Computed values

crystal	space group	case	method	remark	⁹¹Zr dipolar hyperfine term T (A∥ = a_iso + 2T) [MHz]
monoclinic ZrO2	P21/c	vacancy of O next to a vacancy of O, charge -1, spin 1/2, on the O site with 4 Zr at a mean 2.21 Å and the O site with 4 Zr at a mean 2.21 Å, about Ci symmetry, nucleus: Zr with 6 O at 2.05 to 2.26 Å, 3.46 Å from the atom with the most spin, mean of 2 alike	PBEsol on HSE06 geometries	hardly checked against measurements for such a metal; the orbital term is left out, and may be large; the isotropic part lacks core polarization	-1.70